| compound | space group | functional | result |
|---|---|---|---|
| Sr4Mg6F19 | I23 | r2SCAN | electrons per atom (filled shells, F 2p) 5.8; band centre from the Fermi level (filled shells, F 2p) -9.85 eV |
| AsOF | Cc | HSE06 | calculated least direct gap 5.57 eV; calculated band gap with spin-orbit coupling 5.48 eV |
| rocksalt YbTe | - | r2SCAN+rVV10 | reflectance (450 nm) 23 %; reflectance (550 nm) 20 %; reflectance (633 nm) 19 %; reflectance (650 nm) 19 % |
| TaPd₅Ag₂ | I4/mmm | r2SCAN | volume 15.7 Å³ per atom |
| LaFeCoGe₂ | I4̄m2 | r2SCAN | field gradient Vzz (Co) -0.30 ×10²¹ V/m²; field gradient's asymmetry (Co) 0.03; quadrupole coupling size (Co) 3.03 MHz; highest NQR line (Co) 0.649 MHz; field gradient Vzz (Ge) 10.3 ×10²¹ V/m²; field gradient's asymmetry (Ge) 0.32 |
| FePt₃O₈ | P6₃mc | r2SCAN | volume 11.7 Å³ per atom |
| Fe17O18 | P-1 | r2SCAN+U | calculated band gap 1.42 eV |
| C₁₅H₂₀BrNO₃ | P2₁ | r2SCAN+rVV10 | energy above hull 238 meV/atom; cohesive energy 4.60 eV/atom; density 1.59 g/cm³ |
| Fr₃Y(AsO₄)₂ | P3̄m1 | r2SCAN | volume 19.7 Å³ per atom |
| Ir(SH)S | R3m | r2SCAN+rVV10 shifted to the HSE06 gap | refractive index at 589 nm (across c) 3.08; refractive index at 589 nm (along c) 2.79 |
| Ba₃MgGa₄ | Pmmn | r2SCAN | calculated band gap 0.00 eV |
| Sr2AuBi2 | C2/m | r2SCAN+rVV10 | electrons per atom (filled shells, Au 5d) 9.8; band centre from the Fermi level (filled shells, Au 5d) -4.81 eV; electrons per atom (filled shells, Bi 6s) 1.9; band centre from the Fermi level (filled shells, Bi 6s) -10.94 eV; electrons per atom (filled shells, Bi 6p) 4.3; band centre from the Fermi level (filled shells, Bi 6p) -2.27 eV |